According to r2SCAN+rVV10, Os$_{2}$TlP$_{2}$ (001) (#139) has a work function of 3.87 eV.
According to GGA-PBE, BaRh$_{2}$Pb$_{2}$ (001) (#139) has a work function of 2.35 eV.
According to r²SCAN, HfIrSi (101) (#62) has a work function of 3.91 eV.
At the r²SCAN level, CaAcNi$_{4}$ (110) (#216) (spin-paired calculation) shows a work function of 2.40 eV.
According to GGA-PBE, CaAc$_{3}$ (111) (#221) has a work function of 2.90 eV.
According to GGA-PBE, PaAs$_{2}$ (001) (#129) has a work function of 4.46 eV.
At the r²SCAN level, PdPtSi (001) (#62) shows a work function of 4.68 eV.
According to r²SCAN, the (001) surface of Sr2MgNi2 (P4/mbm) has a work function of 2.34 eV.
According to GGA-PBE, ZrTe$_{3}$ (001) (#11) has a work function of 4.89 eV.
According to GGA-PBE, CaLuPd$_{2}$ (110) (#225) has a work function of 3.11 eV.
At the r2SCAN+rVV10 level, MnP-type PdGe (101) (#62) shows a work function of 4.89 eV.
At the GGA-PBE level, CsCl-type YCd (110) shows a work function of 3.64 eV.